formula  space group  system  functional  remark  result  measured
Ge2Al2Te5  P-3m1  -  DFT (LDA)  doubtful  average DOS within approximately ±0.2 eV of the Fermi level 0.145 states/eV per atom  -
ScInN2  P3m1, trigonal  -2% equibiaxial strain in (0001)  DFT-PBEsol  -  lowest optical phonon frequency at Γ (imaginary shown as negative) 110.6 cm^-1; average electronic part of the relative permittivity 6.819  -
Nb2O5  Cmmm, orthorhombic  -  LAK  -  computed energy gap 2.1 eV  Nb2O5 (phase not stated): band gap 3.49 eV
HgPtAs  P4/nmm  at 1.5 GPa  r2SCAN+SOC  doubtful  average DOS within approximately ±0.2 eV of the Fermi level 0.450 states/eV per atom  -
Ta5As4  I4/m  on the lattice of Mo5As4  DFT-PBE  -  average DOS within approximately ±0.2 eV of the Fermi level 0.298 states/eV per atom  -
CdZnO2  P-4m2, tetragonal  -2.4% equibiaxial strain in (001)  DFT-PBEsol  -  lowest optical phonon frequency at Γ (imaginary shown as negative) 85.61 cm^-1  -
NbWSn2Se8  P3m1, trigonal  at p = 6 GPa  PBE+D3(BJ)  -  unit-cell parameter a 3.468 angstrom; unit cell dimension c 23.48 angstrom; ρ 7.778 g cm⁻³; average nearest-neighbor distance 2.627 angstrom; mean distance d_avg of the 6 nearest atoms from the Sn site 2.692 angstrom  -
WMo3Te8  Pmm2  -  GLLB-SC  doubtful  electron effective mass m* 0.49 m0  -
HfTaTi2Si4  Pmm2, orthorhombic  -  DFT-PBEsol  -  average DOS within approximately ±0.2 eV of the Fermi level 0.579 states/eV per atom  -
Ru2C3  P63/mmc, hexagonal  -  MACE-MPA-0 (machine-learned potential)  -  heat of formation 0.6 eV/atom  -
TiF2Br2  Cmmm, orthorhombic  -1% equibiaxial strain in (010)  DFT (LDA)  -  E_strained − E_unstrained 2.655 meV per atom; mean in-plane stress (negative in compression) -1.919 GPa  -
MoB2  P6/mmm, hexagonal  in the VB2 lattice  DFT (r2SCAN)  -  elastic Debye temperature θD 898.0 K  unstrained MoB2 (phase not stated): Debye temperature 534 K (calorimetric, low temperature, acoustic modes only convention, low-temperature heat capacity)
MnPtSb  F-43m  -  DFT-PBEsol  -  magnetization M 1.3 μB/atom  saturation moment per atom 1.32 μB (ground state)
Cd2MnTe3  Cm, monoclinic  under uniaxial strain of +2% in the [010] direction  DFT-PBEsol  doubtful  harmonic mean of the directional hole effective masses 0.850 m0  -
MnCoSn2O6  R3, rhombohedral  +1.5% equibiaxial strain in (0001)  DFT-PBE  not the ground state  magnetization M 0.8 μB/atom  -
Cs2RbI3  I4/mmm, tetragonal  -  DFT-PBEsol  -  harmonic mean of the directional hole effective masses 1.151 m0; Hill shear modulus 4.64 GPa; Young's modulus E in the Hill approximation 12.10 GPa; stiffness matrix element C11 16.38 GPa; stiffness matrix element C12 11.80 GPa  -